Calculated properties

Task: estimate the SevenNet-0 (machine-learned potential) result for a VRhSb(110) slab (F$\bar{4}$3m, #216) (4.2 Å film).
Answer: surface energy per unit area 1.21 J/m^2

Q: What does HISS+SOC give for an Ag$_2$Sn(100) slab (I4/mmm, #139) (7.3 Å film) (remark: doubtful: it includes the strain energy of another functional's geometry)?
A: The surface energy per unit area is 0.69 J/m^2.

Task: estimate the rMS-RPBEl result for the (001) surface of Sr2Pd2In3 (C2/m) (20.9 Å film) (remark: doubtful: it includes the strain energy of another functional's geometry).
Answer: surface energy per unit area 0.79 J/m^2

Task: estimate the r2SCAN+SOC result for a half-Heusler ZrRuSb(110) slab (19.9 Å film) (remark: doubtful: it includes the strain energy of another functional's geometry).
Answer: surface energy per unit area 1.45 J/m^2

Task: estimate the DFT-PBEsol result for a Ca$_5$Mg(11$\bar{2}$0) slab (P$\bar{6}$m2, #187) (3.8 Å film).
Answer: surface energy per unit area 0.55 J/m^2

Task: estimate the DFT-HSE06 result for a SrIr$_4$Ga$_2$Ge$_4$(001) slab (I$\bar{4}$2m, #121) (13.4 Å film) (remark: doubtful: it includes the strain energy of another functional's geometry).
Answer: surface energy per unit area 1.89 J/m^2

Task: estimate the HSEsol result for the (100) surface of LaGa3Al (I4mm) (6.7 Å film) (remark: doubtful: it includes the strain energy of another functional's geometry).
Answer: surface energy per unit area 0.81 J/m^2

Task: estimate the r2SCAN-L result for the (11-20) surface of BaMoSbO6 (P312) (10.8 Å film) (remark: doubtful: it includes the strain energy of another functional's geometry).
Answer: surface energy per unit area 0.55 J/m^2

Q: What does DFT-HSE06 give for a Fr$_2$MgF$_4$(100) slab (I4/mmm, #139) (4.2 Å film)?
A: The surface energy per unit area is 0.24 J/m^2.

Task: estimate the MS0 result for a BaCaAu$_2$(110) slab (Fm$\bar{3}$m, #225) (8.0 Å film) (remark: doubtful: it includes the strain energy of another functional's geometry).
Answer: surface energy per unit area 0.48 J/m^2

Task: estimate the SevenNet-0 (machine-learned potential) result for a SrSbO$_2$Cl(010) slab (P2$_1$/m, #11) (4.2 Å film).
Answer: surface energy per unit area 0.33 J/m^2

Task: estimate the N12 result for a La$_8$AgCu$_2$(110) slab (C2/m, #12) (5.0 Å film) (remark: doubtful: it includes the strain energy of another functional's geometry).
Answer: surface energy per unit area 0.87 J/m^2